DFT results

When TaZrSi [P4/nmm] is calculated with DFT-HSE06, the volume is 18.0 Å³ per atom.

When In2Sc3YN6 [P3m1] is calculated with DFT-HSE06, the calculated band gap is 1.53 eV.

We ran DFT-r2SCAN on Hf4SrBa3O12 [Amm2] and found that its volume is 14.4 Å³ per atom.

When Zn3Sr2BaO6 [C2] is calculated with DFT-r2SCAN, the lattice constant a is 10.03 Å, the lattice constant b is 5.709 Å, the lattice constant c is 6.584 Å, the density is 5.331 g/cm³, the mean distance to the nearest neighbour is 2.070 Å and the β of the conventional cell is 91.12 °.

When Al4B2N4AsP [Cm] is calculated with DFT-PBEsol, the longitudinal speed of sound in a polycrystal is 9.294 km/s, the transverse speed of sound in a polycrystal is 5.273 km/s and the elastic Debye temperature is 776.4 K.

When SnHf3O8 [P-43m] is calculated with BLYP, the calculated band gap is 4.09 eV.

We ran rVV10 on Bi4Se2S [R-3m] (at 1.5 GPa) and found that its lowest optical phonon at the zone centre (negative if imaginary) is 29.18 cm⁻¹.

When InGa6N7 [R3m] is calculated with PET-OMAD-S (machine-learned potential), the shear modulus (Hill average) is 88.32 GPa, the Young's modulus (Hill average) is 225.6 GPa, the elastic constant C11 is 306.3 GPa, the elastic constant C12 is 106.7 GPa, the elastic constant C13 is 85.55 GPa and the elastic constant C33 is 352.5 GPa.